compound & space group & method & result \\
\hline
LaZrF7 & P21 & r²SCAN & electrons per atom (filled shells, La 5d) 0.8; band centre from the valence band top (filled shells, La 5d) -1.99 eV; electrons per atom (filled shells, La 4f) 0.2; band centre from the valence band top (filled shells, La 4f) -1.24 eV; electrons per atom (filled shells, Zr 4d) 1.5; band centre from the valence band top (filled shells, Zr 4d) -2.54 eV \\
yttrium ferroborate & P3₁21 & r2SCAN+U & electrons per atom (filled shells, O 2p) 5.0; band centre from the valence band top (filled shells, O 2p) -3.15 eV \\
Cs2InPu3O12 & C2/m & r2SCAN+U & electrons per atom (filled shells, Cs 5p) 5.9; band centre from the valence band top (filled shells, Cs 5p) -7.06 eV; electrons per atom (filled shells, In 5s) 0.5; band centre from the valence band top (filled shells, In 5s) -6.12 eV; electrons per atom (filled shells, In 5p) 0.6; band centre from the valence band top (filled shells, In 5p) -4.00 eV \\
La₂NiRuO₆ & R3̄ & r2SCAN+U & electrons per atom (filled shells, La 5d) 1.1; band centre from the valence band top (filled shells, La 5d) -4.39 eV; electrons per atom (filled shells, La 4f) 0.2; band centre from the valence band top (filled shells, La 4f) -3.40 eV; electrons per atom (filled shells, Ni 3d) 8.2; band centre from the valence band top (filled shells, Ni 3d) -4.06 eV \\
AgV₂(PO₄)₃ & R3̄c & r2SCAN+U & electrons per atom (filled shells, O 2p) 5.0; band centre from the valence band top (filled shells, O 2p) -3.97 eV \\
Ca₂Al₃Si₄ & Cmc2₁ & r²SCAN & electrons per atom (filled shells, Al 3p) 2.2; band centre from the Fermi level (filled shells, Al 3p) -4.24 eV; electrons per atom (filled shells, Si 3p) 3.0; band centre from the Fermi level (filled shells, Si 3p) -3.99 eV \\
BaVTe3 & Cmc21 & r2SCAN+rVV10 & electrons per atom (filled shells, Ba 5p) 6.0; band centre from the Fermi level (filled shells, Ba 5p) -13.97 eV; electrons per atom (filled shells, V 3d) 3.9; band centre from the Fermi level (filled shells, V 3d) -1.75 eV; electrons per atom (filled shells, Te 5s) 1.9; band centre from the Fermi level (filled shells, Te 5s) -10.97 eV \\
AgBi & P2₁/m & r2SCAN+rVV10 & electrons per atom (filled shells, Ag 4d) 9.8; band centre from the Fermi level (filled shells, Ag 4d) -5.12 eV; electrons per atom (filled shells, Bi 6s) 1.9; band centre from the Fermi level (filled shells, Bi 6s) -10.97 eV; electrons per atom (filled shells, Bi 6p) 3.4; band centre from the Fermi level (filled shells, Bi 6p) -2.93 eV \\
Au₄Ga₃Sn & Pmm2 & r²SCAN & electrons per atom (filled shells, Au 5d) 9.6; band centre from the Fermi level (filled shells, Au 5d) -5.19 eV; electrons per atom (filled shells, Ga 4s) 1.5; band centre from the Fermi level (filled shells, Ga 4s) -5.91 eV; electrons per atom (filled shells, Ga 4p) 2.0; band centre from the Fermi level (filled shells, Ga 4p) -4.10 eV \\
Cs₂LiTaSe₄ & Fddd & r2SCAN+rVV10 & electrons per atom (filled shells, Cs 5p) 6.0; band centre from the valence band top (filled shells, Cs 5p) -7.68 eV; electrons per atom (filled shells, Ta 5d) 3.7; electrons per atom (filled shells, Se 4p) 4.8; band centre from the valence band top (filled shells, Se 4p) -1.47 eV \\
Li₂PbGeSe₄ & Cm & r²SCAN & electrons per atom (filled shells, Se 4p) 4.7; band centre from the valence band top (filled shells, Se 4p) -1.90 eV \\
HfS & P63/mmc & r²SCAN & electrons per atom (filled shells, Hf 5d) 3.2; electrons per atom (filled shells, S 3p) 4.5; band centre from the Fermi level (filled shells, S 3p) -5.92 eV \\
TiIr4Zn3 & I4/mmm & r²SCAN & electrons per atom (filled shells, Ti 3d) 2.8; band centre from the Fermi level (filled shells, Ti 3d) -2.85 eV; electrons per atom (filled shells, Ir 5d) 8.3; band centre from the Fermi level (filled shells, Ir 5d) -2.68 eV; electrons per atom (filled shells, Zn 3d) 9.9; band centre from the Fermi level (filled shells, Zn 3d) -6.95 eV \\
Cu₄CoGe₂S₇ & C2 & r²SCAN & electrons per atom (filled shells, Cu 3d) 9.7; band centre from the valence band top (filled shells, Cu 3d) -2.13 eV; electrons per atom (filled shells, Co 3d) 7.5; band centre from the valence band top (filled shells, Co 3d) -2.88 eV; electrons per atom (filled shells, Ge 4s) 1.3; band centre from the valence band top (filled shells, Ge 4s) -10.80 eV \\
Y₂Mg₁₇ & R3̄m & r²SCAN & electrons per atom (filled shells, Y 4d) 2.7; band centre from the Fermi level (filled shells, Y 4d) -1.11 eV \\
KAgUCl6 & P-31c & r2SCAN+U & electrons per atom (filled shells, K 3p) 6.0; band centre from the valence band top (filled shells, K 3p) -12.39 eV; electrons per atom (filled shells, Ag 4d) 9.9; band centre from the valence band top (filled shells, Ag 4d) -1.61 eV; electrons per atom (filled shells, U 6d) 2.1; electrons per atom (filled shells, U 5f) 2.8 \\